At the TASK on r²SCAN geometries level, Cd-doped InAs (F-43m, 2.8×10²⁰ cm⁻³, 1.56% of In sites substituted) (periodic array of neutral dopants, at the undoped r2SCAN+rVV10 lattice, no spin-orbit coupling) (remark: not checked against measurements) shows a free holes per dopant of 1. At the HSE06 on r²SCAN geometries level, Ga-doped SiGe (F-43m, 8.7×10²⁰ cm⁻³, 3.7% of Ge sites substituted) (ordered alloy, periodic array of neutral dopants, at the undoped r2SCAN lattice, no spin-orbit coupling) (remark: not checked against measurements) shows a free holes per dopant of 1 and a computed Eg (undoped host) of 1.100 eV. According to LAK on r²SCAN+rVV10 geometries, 2H-WSe2 (P63/mmc) with Nb on 3.12% of the W sites (5.0×10²⁰ cm⁻³) (bulk layered crystal, periodic array of neutral dopants, at the undoped r2SCAN+rVV10 lattice, no spin-orbit coupling) (remark: not checked against measurements) has a free holes per dopant of 1. According to HSE06 on r²SCAN geometries, the F-43m phase of SiGe with Ga-for-Si substitution at 6.25% of the Si positions (doping level 1.5×10²¹ cm⁻³) (ordered alloy, periodic array of neutral dopants, at the undoped r2SCAN lattice, no spin-orbit coupling) (remark: not checked against measurements) has a free holes per dopant of 1 and a computed Eg (undoped host) of 1.091 eV. At the LAK on r²SCAN geometries level, Tl-doped SiGe (F-43m, 3.7×10²⁰ cm⁻³, 1.56% of Ge sites substituted) (ordered alloy, periodic array of neutral dopants, at the undoped r2SCAN lattice, no spin-orbit coupling) (remark: not checked against measurements) shows a free holes per dopant of 1. According to LAK on r²SCAN geometries, 3C-SiC (F-43m) with Ga on 6.25% of the Si sites (3.0×10²¹ cm⁻³) (periodic array of neutral dopants, at the undoped r2SCAN lattice, no spin-orbit coupling) (remark: not checked against measurements) has a free holes per dopant of 1. At the LAK on r²SCAN geometries level, InAs (F-43m) with Be on 6.25% of the In sites (1.1×10²¹ cm⁻³) (periodic array of neutral dopants, at the undoped r2SCAN+rVV10 lattice, no spin-orbit coupling) (remark: not checked against measurements) shows a free holes per dopant of 1. At the HSE06 on r²SCAN geometries level, 4H-SiC (space group P6₃mc) in which B replaces 2.78% of the Si atoms (1.3×10²¹ cm⁻³) (periodic array of neutral dopants, site beside 4 C (hexagonal), at the undoped r2SCAN lattice, site symmetry 3m, no spin-orbit coupling) (remark: not checked against measurements; another form is close in energy, and other methods may prefer it) shows a free holes per dopant of 1. According to TASK on r²SCAN+rVV10 geometries, Se-site-doped 2H-MoSe2 (P63/mmc) with an atomic ratio As/(Se + As) of 1% (3.2×10²⁰ cm⁻³) (bulk layered crystal, periodic array of neutral dopants, at the undoped r2SCAN+rVV10 lattice, no spin-orbit coupling) (remark: not checked against measurements) has a free holes per dopant of 1. At the LAK on r²SCAN geometries level, zinc-blende SiC (3C, F-43m) containing 7.6×10²⁰ Al atoms/cm³ in place of 1.56% of the Si atoms (periodic array of neutral dopants, at the undoped r2SCAN lattice, no spin-orbit coupling) (remark: not checked against measurements) shows a free holes per dopant of 1. At the TASK on r²SCAN geometries level, zinc-blende SiC (3C, F-43m) with 3.12% Ga substitution on the Si sublattice (1.5×10²¹ dopants/cm³) (periodic array of neutral dopants, at the undoped r2SCAN lattice, no spin-orbit coupling) (remark: not checked against measurements) shows a free holes per dopant of 1. At the LAK on r²SCAN geometries level, C-doped InAs (F-43m, 2.8×10²⁰ cm⁻³, 1.56% of As sites substituted) (periodic array of neutral dopants, at the undoped r2SCAN+rVV10 lattice, no spin-orbit coupling) (remark: not checked against measurements) shows a free holes per dopant of 1. According to DFT-r2SCAN, crystalline silicon (Fd-3m) with 7.7×10²⁰ cm⁻³ of gallium impurities occupying 1.56% of the lattice sites (periodic array of neutral dopants, at the undoped r2SCAN lattice, no spin-orbit coupling) (remark: not checked against measurements) has a free holes per dopant of 1. According to TASK on r²SCAN geometries, C-doped InP (F-43m, 7.3×10²⁰ cm⁻³, 3.7% of P sites substituted) (periodic array of neutral dopants, at the undoped r2SCAN+rVV10 lattice, no spin-orbit coupling) (remark: not checked against measurements) has a free holes per dopant of 1. At the HSE06 on r²SCAN geometries level, Al-doped SiGe (F-43m, 7.3×10²⁰ cm⁻³, 3.12% of Ge sites substituted) (ordered alloy, periodic array of neutral dopants, at the undoped r2SCAN lattice, no spin-orbit coupling) (remark: not checked against measurements) shows a free holes per dopant of 1 and a computed Eg (undoped host) of 1.091 eV. According to DFT-r2SCAN, SiGe (F-43m) with Al on 3.12% of the Si sites (7.3×10²⁰ cm⁻³) (ordered alloy, periodic array of neutral dopants, at the undoped r2SCAN lattice, no spin-orbit coupling) (remark: not checked against measurements) has a free holes per dopant of 1.